Calculated properties

## H atom transfer from adsorbed CH3CCH2 to the Al-terminated θ-CuAl2(001) surface, leaving CH3CCH*
r2SCAN+rVV10//rev-vdW-DF2 results
remark: the same calculation in rev-vdW-DF2 missed its lab check
energy barrier for the surface reaction from the adsorbed initial state: 1.22 eV

## asymmetric 35.4° grain boundary (1 -4 1)/(-11 -4 5) (Σ27) in bcc Nb
r²SCAN results
remark: may depend on the cell's size
ΔV/A: 0.14 Å
shortest Nb–Nb interatomic distance: 2.51 Å

## gaseous NiOI, name: iodooxonickel
ωB97M-V//ωB97X-D3(BJ) results
remark: not checked against measurements; spin-contaminated; lacks the spin-orbit correction
adiabatic ionization energy (AIE) including structural rearrangement of the cation: 9.34 eV

## Al on Ga's site with added F near the interface of amorphous Al2O3 on amorphous InGaZnO4, 2.2 Å into the amorphous InGaZnO4 from interface 1
r²SCAN results
remark: one site in one model; the glass itself may hold the carrier; an unsure charge correction; the same calculation in HSE06 missed its lab check
(+1/-1) charge transition level above the VBM of amorphous InGaZnO4: 0.08 eV

## monoclinic ZrO2(010) between TiN(001) electrodes with 5.5 more O per nm², O atom (bonded to 5 Ti at 2.08 to 2.33 Å; 0.1 Å from the defect's centre; in the electrode's outer plane) at an N vacancy (in the electrode's outer plane) in a stack
r2SCAN ΔSCF results
remark: atoms' shifts narrowly missed their lab check; one small model of the interface; includes a wider rearrangement of the stack; atoms move off their sites
O 1s chemical shift relative to the same atom in the absence of the defect: 0.48 eV

## OH-covered monoclinic HfO2(-111) (2.3 terminal OH nm⁻², 2.3 bridging OH nm⁻²), gain peak (mostly the C-O stretch of CO bonded to Mo; the lower in wavenumber of 2 such) in the infrared difference spectrum (after less before, reacting groups only, field normal to the surface, 20 cm-1 line width) of the step Mo(CO)6 → Mo(CO)5* + CO, cell area 1.3 nm²
r2SCAN+rVV10 results
remark: not checked against measurements; the product may have lower forms
increase in IIR per cell, reported as one line of the same peak amplitude: 290 km/mol

## one Cu atom on free-standing pristine monolayer h-BN, at 2% biaxial tension, at the transition state for passing through
r2SCAN+rVV10 results
normal distance to the central plane of the 2D layer: 0.07 Å
QTAIM charge of Cu: 0.48 e
Cu magnetic moment (Hirshfeld): 0.22 μB
net spin magnetization: 1 μB
shortest Cu–N distance d_min: 1.83 Å
shortest Cu–B distance d_min: 1.86 Å

## cubic boron arsenide in F-43m, cubic, O incorporated on the As sublattice (O_As), q = -1, 2 unpaired spins, O relaxed off-site
HSE results
remark: from a small supercell, whose images affect the defect strongly
smallest eigenvalue of the on-site force-constant matrix of O: 5.3 eV/Å²
intermediate principal on-site spring constant k_mid of oxygen: 11.3 eV/Å²
O self-force constant along the stiffest principal axis: 40.2 eV/Å²

## ethanethiol on the clean Ta(110) surface, not dissociated, surface concentration 0.81E14 cm-2
vdW-DF2 results
remark: the same calculation in r2SCAN+rVV10 missed its lab check; at best metastable, as a reacted form is lower in r2SCAN+rVV10
adsorbate binding energy Eb (more negative = stronger binding): -1.05 eV

## tetragonal (P42/nmc) phase of ZrO2 with cation-site Sc on 3.12% of cation sites and anion-site F on 1.56% of anion sites, stress-free, Zr31ScO63F SQS supercell, one configuration
r2SCAN+rVV10 results
remark: not checked against measurements
short lattice constant of the pseudocubic cell: 5.082 Å
intermediate-length cell edge in the pseudocubic setting: 5.082 Å
longest pseudocubic lattice parameter: 5.200 Å

## C2H4 adsorbed on the Ru(0001)(2×2)-O surface with O in hcp hollows at 1/4 ML, not dissociated, surface concentration 0.99E14 cm-2
rev-vdW-DF2 results
remark: not checked against measurements
adsorbate binding energy Eb (more negative = stronger binding): -1.15 eV

## Pca2₁ Hf0.5Zr0.5O2 with 3.12% Zn on cation sites, compensated by vacancies on 1.56% of O sites, stress-free, one Zr16Hf15ZnO63 SQS, most favourable unconstrained ferroelectric reversal path identified in a cell of 32 f.u.
HSE06 on r2SCAN+rVV10 geometries results
calculated electronic band gap (at the transition state): 5.5 eV